Calculations on the (11-20) KLiHgF6 surface [#149] (t_film = 8.1 Å) with HSE06 (remark: doubtful: it includes the strain energy of another functional's geometry) yield an E_surf of -0.1 J m⁻².
Calculations on the (100) surface of CsPbCl2Br [P4/mbm] (7.7 Å film) with SCAN+rVV10 yield a CBM depth below vacuum of 3.2 eV.
With HSE06, we obtain for Nb substituting for Ti in Zr2TiGeO8 [C222] (1 in 4) (remark: doubtful: it includes the strain energy of another functional's geometry) an energy of substitution of 2.2 eV.
Calculations on BaAg2SiSe2Te2 [#42] with SCAN (remark: doubtful: it includes the strain energy of another functional's geometry) yield a formation energy per atom of -0.7 eV atom⁻¹.